DFT results

Within PET-OMAD-S+D3(BJ) (machine-learned potential), Ga5Al2PAs6 (space group R3m) is found to have an E_f of -0.30 eV per atom.

As measured, unstrained ZnTe (phase not stated) has a band gap of 2.26 eV (300 K, direct; zincblende and wurtzite not distinguished). ZnTe (space group P6422) (-0.8% uniaxial strain parallel to [1-100]) was studied in GLLB-SC, where its calculated VBM–CBM gap equals 0.88 eV.

Within DFT (PBEsol), Sn4ZnPbS2Te4 (space group Cm) is found to have a bulk modulus K of 26 GPa.

Within PET-OMat-S+D3(BJ) (machine-learned potential), Al4AsP3 (space group Amm2) is found to have an E_f of -0.53 eV per atom.